Calculated properties

CSi<sub>3</sub> [P3m1, #156] | PBEsol | density of states within about 0.2 eV of the Fermi level: 0.250 states/eV per atom | mean Fermi velocity: 5.555 10⁵ m/s
Ti<sub>2</sub>ZnGa<sub>3</sub> [R-3m, #166] | WC | density of states within about 0.2 eV of the Fermi level: 0.617 states/eV per atom
NbRu<sub>2</sub>Ge [Fm-3m, #225] | rev-vdW-DF2 | density of states within about 0.2 eV of the Fermi level: 1.498 states/eV per atom | mean Fermi velocity: 1.845 10⁵ m/s
Mn3Ag3O4 [R-3m] | HSE06 (remark: not the ground state) | density of states within about 0.2 eV of the Fermi level: 0.102 states/eV per atom | spin polarisation near the Fermi level: -99.37 % | largest spin moment on one atom: 3.973 μB
LuAl2Si2 [P-3m1] | PBEsol | density of states within about 0.2 eV of the Fermi level: 0.292 states/eV per atom
Fe<sub>3</sub>Ga [Immm, #71], uniaxial [010] strain of +1% | LDA (VWN) | density of states within about 0.2 eV of the Fermi level: 0.815 states/eV per atom | mean Fermi velocity: 2.845 10⁵ m/s | spin polarisation near the Fermi level: -26.70 % | largest spin moment on one atom: 2.276 μB; vs experiment: unstrained Fe3Ga (Fm-3m): ordered moment 2.18 μB (for Fe, 298 K, site D)
P<sub>2</sub>Te [P2<sub>1</sub>/m, #11], in the P<sub>2</sub>Se lattice | r2SCAN+D3(BJ) | density of states within about 0.2 eV of the Fermi level: 0.232 states/eV per atom
Ag<sub>2</sub>HgSiO<sub>4</sub> [I-42m, #121] | PBEsol | density of states within about 0.2 eV of the Fermi level: 0.317 states/eV per atom
Ca<sub>2</sub>IrZn<sub>6</sub> [P-3m1, #164] | HSE06 (remark: doubtful) | density of states within about 0.2 eV of the Fermi level: 0.281 states/eV per atom
Li<sub>3</sub>Te<sub>2</sub> [P4mm, #99] | PBEsol | density of states within about 0.2 eV of the Fermi level: 0.373 states/eV per atom | Drude plasma energy (mean over directions): 3.929 eV | Drude plasma energy (in the basal plane): 4.793 eV | Drude plasma energy (along c): 0.610 eV | resistivity times mean free path, ρλ (mean over directions): 20.40 10⁻¹⁶ Ω m² | resistivity times mean free path, ρλ (in the basal plane): 13.74 10⁻¹⁶ Ω m²
Lu<sub>2</sub>RuNi<sub>3</sub> [R-3m, #166], under biaxial strain of -3.6% in the (10-10) plane | WC | density of states within about 0.2 eV of the Fermi level: 0.886 states/eV per atom | energy relative to the unstrained cell: 32.96 meV/atom | mean in-plane stress, positive in tension: -10.78 GPa
BaCuO<sub>2</sub> (barium cuprate) [P4/mmm, #123] | PBEsol+D4 | density of states within about 0.2 eV of the Fermi level: 0.201 states/eV per atom | mean Fermi velocity: 6.168 10⁵ m/s
Sr4ZnIn [P4/mmm] | HSE06 | density of states within about 0.2 eV of the Fermi level: 0.660 states/eV per atom
PtAl<sub>7</sub> [P2/m, #10] | SG4 | density of states within about 0.2 eV of the Fermi level: 0.369 states/eV per atom
YRuAl [P-6m2, #187] | PBEsol | density of states within about 0.2 eV of the Fermi level: 0.644 states/eV per atom | mean Fermi velocity: 4.759 10⁵ m/s | shear modulus (Hill average): 35.55 GPa | Young's modulus (Hill average): 96.08 GPa | elastic constant C11: 189.9 GPa | elastic constant C12: 131.7 GPa
Ti4CuGaC2 [P-6m2] | HSE12 | density of states within about 0.2 eV of the Fermi level: 0.493 states/eV per atom
Ti2Al [P63/mmc] | PBEsol | density of states within about 0.2 eV of the Fermi level: 1.127 states/eV per atom | shear modulus (Hill average): 69.34 GPa | Young's modulus (Hill average): 174.8 GPa | elastic constant C11: 220.3 GPa | elastic constant C12: 105.0 GPa | elastic constant C13: 53.45 GPa
SrEuIr<sub>4</sub>Ge<sub>4</sub> [Cmmm, #65] | HISS | density of states within about 0.2 eV of the Fermi level: 0.203 states/eV per atom | spin polarisation near the Fermi level: 4.40 % | largest spin moment on one atom: 6.963 μB
ScZrRuCo [P4mm, #99] | HSE06 | density of states within about 0.2 eV of the Fermi level: 0.304 states/eV per atom | mean Fermi velocity: 4.308 10⁵ m/s | shear modulus (Hill average): 81.90 GPa | Young's modulus (Hill average): 209.3 GPa | elastic constant C11: 279.8 GPa | elastic constant C12: 132.8 GPa
TaAu5 [Cmmm] | SG4 | density of states within about 0.2 eV of the Fermi level: 0.727 states/eV per atom
TiNiPd<sub>2</sub> [P4/mmm, #123] | TM | density of states within about 0.2 eV of the Fermi level: 0.498 states/eV per atom | mean Fermi velocity: 2.109 10⁵ m/s
ScAuAg [I4mm, #107], uniaxial [110] strain of +2% | OFR2 | density of states within about 0.2 eV of the Fermi level: 0.369 states/eV per atom | mean Fermi velocity: 5.501 10⁵ m/s | energy relative to the unstrained cell: 3.962 meV/atom | uniaxial stress, positive in tension: 3.597 GPa
WMoPt<sub>2</sub> [Pmmm, #47], in the WMoRh<sub>2</sub> lattice | HISS | density of states within about 0.2 eV of the Fermi level: 0.654 states/eV per atom
GaB<sub>2</sub>As<sub>2</sub>Sb [Imm2, #44] | HSE06 | density of states within about 0.2 eV of the Fermi level: 0.030 states/eV per atom
Zr<sub>2</sub>MgIn [Cmmm, #65] | revTPSS | density of states within about 0.2 eV of the Fermi level: 0.784 states/eV per atom | mean Fermi velocity: 3.395 10⁵ m/s
orthorhombic PtSi [Pnma], +2.25% shear strain between [010] and [100] | mTASK | density of states within about 0.2 eV of the Fermi level: 0.211 states/eV per atom
KRbAuBr<sub>3</sub>Cl [Pm, #6] | optB88-vdW | density of states within about 0.2 eV of the Fermi level: 0.394 states/eV per atom
CaPdCu [Imma, #74] | optB88-vdW | density of states within about 0.2 eV of the Fermi level: 0.315 states/eV per atom
Lu<sub>3</sub>N<sub>2</sub> [P-3m1, #164] | HSEsol+SOC | density of states within about 0.2 eV of the Fermi level: 0.233 states/eV per atom
Cd2B [P-3m1], on the lattice of Mg2B | PBEsol+D3 | density of states within about 0.2 eV of the Fermi level: 0.317 states/eV per atom
Cr<sub>4</sub>Pd [Fmmm, #69] | HSE03 | density of states within about 0.2 eV of the Fermi level: 0.735 states/eV per atom
CsCl-type iron monosilicide, under an applied pressure of 6 GPa | TM | density of states within about 0.2 eV of the Fermi level: 0.319 states/eV per atom | mean Fermi velocity: 1.772 10⁵ m/s